Crystal & Space group & System & Theory & Remark & Result \\
\hline
TiZrNTe2 & R3m & sheet, 2 layers & optB88-vdW & doubtful & WF 3.92 eV \\
As2Ge2Te5 & #164 & neutral tellurium vacancy (VTe) (next to 3 As), 36-atom supercell & rVV10 & doubtful: the moment doesn't fit the electron count, so bands are partly filled on this k-mesh & total spin moment per cell 1.554 Bohr magnetons; maximum local spin moment 0.156 Bohr magnetons \\
r-BN & R3m & sheet, 3 layers & rev-vdW-DF2 & - & hole eff. mass (directional harmonic avg.) 1.073 mₑ \\
MgO5Zn4 & #160 & neutral zinc vacancy (VZn) (site 1 of 4), relative to the pure elements, supercell of 30 atoms & PBEsol+D3(BJ) & doubtful: it includes the strain energy of another functional's geometry & ΔE_f 6.19 eV \\